Computed values

DFT-PBEsol run on Ga2Al3P3Sb2 [Imm2] finished: atomic volume = 23.4 Å³ per atom
DFT-PBEsol run on CdHgZn2TeSe3 [Cm] finished: atomic volume = 26.6 Å³ per atom
DFT-PBEsol run on PdAu2In [P4/mmm] finished: atomic volume = 17.0 Å³ per atom
DFT-PBEsol run on VAs2 [P6422] finished: atomic volume = 15.0 Å³ per atom